Task: estimate the HSE06 result for cubic CSc3Si in Pm-3m, #221.
Answer: E_form -0.80 eV per atom

Q: What does MACE-MPA-0 (machine-learned potential) give for Sc2GeC in P63/mmc?
A: The E_form is -0.67 eV per atom.

Q: What does PBEsol give for MgSnN2 in I41/amd?
A: The E_form is -0.37 eV per atom.

Task: estimate the HSE06 result for tetragonal Au2In2Lu in I4/mmm, #139 (remark: doubtful: it includes the strain energy of another functional's geometry).
Answer: E_form -0.48 eV per atom

Q: What does PET-OMat-S (machine-learned potential) give for tetragonal Ag2MgSe4Sn in I-4, #82?
A: The E_form is -0.50 eV per atom.

Q: What does LDA give for rhombohedral AlCa4Ga2 in R-3m, #166?
A: The E_form is -0.33 eV per atom.

Task: estimate the PET-OMat-S (machine-learned potential) result for triclinic Cd2PPbSb3Sn in P1, #1.
Answer: E_form 0.03 eV per atom

Q: What does PET-OMat-S (machine-learned potential) give for trigonal CaCu2Ge2Y in P-3m1, #164?
A: The E_form is -0.59 eV per atom.

Task: estimate the r2SCAN result for orthorhombic Al4O10TiZr in Amm2, #38.
Answer: E_form -3.33 eV per atom

Task: estimate the PBEsol result for rhombohedral HgS4Te2Zn5 in R3, #146.
Answer: E_form -0.55 eV per atom

Task: estimate the LDA result for tetragonal Fe2PdPt in P4/mmm, #123.
Answer: E_form -0.07 eV per atom

Q: What does HSE06 give for YLa in P-6m2 (remark: doubtful: it includes the strain energy of another functional's geometry)?
A: The E_form is 0.05 eV per atom.

Q: What does PBEsol give for Mo3WO6 in R3?
A: The E_form is -1.78 eV per atom.

Q: What does r2SCAN give for rhombohedral B2NaNbO6 in R-3, #148?
A: The E_form is -2.65 eV per atom.

Task: estimate the MACE-MPA-0 (machine-learned potential) result for orthorhombic barium carbonate (BaCO3) in Imm2, #44.
Answer: E_form -2.40 eV per atom
Measurements on BaCO3 (Pnma) find a formation enthalpy of -1213.2 kJ/mol, or -2.5148 eV/atom (298 K).

Q: What does MACE-MPA-0 (machine-learned potential) give for Sc4Al3GaO12 in P-1?
A: The E_form is -3.25 eV per atom.

Task: estimate the MACE-MPA-0 (machine-learned potential) result for monoclinic AgAl5 in C2/m, #12.
Answer: E_form 0.02 eV per atom

Task: estimate the SOGGA result for orthorhombic C4Hf3Mo in Cmmm, #65.
Answer: E_form -0.77 eV per atom

Q: What does rVV10 give for V4SeS7 in R3m?
A: The E_form is -0.93 eV per atom.

Q: What does HSE06+D3(BJ) give for trigonal GaInSTe in P-3m1, #164?
A: The E_form is -0.46 eV per atom.

Q: What does LDA give for monoclinic Ca6Se5 in C2/m, #12 (remark: doubtful: it includes the strain energy of another functional's geometry)?
A: The E_form is -1.85 eV per atom.

Q: What does r2SCAN give for tetragonal AlIn2Sc in I-4m2, #119?
A: The E_form is -0.33 eV per atom.

Task: estimate the PBEsol result for rhombohedral BiCl6CsCu2 in R-3, #148.
Answer: E_form -1.01 eV per atom

Task: estimate the HSE06 result for tetragonal Ga4N2PSb in P-4m2, #115.
Answer: E_form -0.04 eV per atom

Task: estimate the r²SCAN+D3(BJ) result for rhombohedral MgSrZn2 in R3m, #160.
Answer: E_form -0.14 eV per atom

Q: What does rev-vdW-DF2 give for RuPt2Zn in I-4m2?
A: The E_form is -0.09 eV per atom.

Q: What does rVV10 give for TaReS3Te in P3m1?
A: The E_form is -0.61 eV per atom.

Q: What does PBEsol give for tetragonal AlCo2Ta in P4/mmm, #123?
A: The E_form is -0.41 eV per atom.

Q: What does LDA give for tetragonal Hf3Pd2Ti in P4mm, #99 (remark: doubtful: it includes the strain energy of another functional's geometry)?
A: The E_form is -0.50 eV per atom.

Task: estimate the HSE06 result for trigonal PtS3Sn2Te3 in P3m1, #156 (remark: doubtful: it includes the strain energy of another functional's geometry).
Answer: E_form -0.25 eV per atom

Q: What does rSCAN give for cubic Au4Mg3Zr in Im-3m, #229 (remark: doubtful: it includes the strain energy of another functional's geometry)?
A: The E_form is -0.55 eV per atom.

Q: What does BEEF-vdW give for orthorhombic BaN3V in Cmcm, #63?
A: The E_form is -0.82 eV per atom.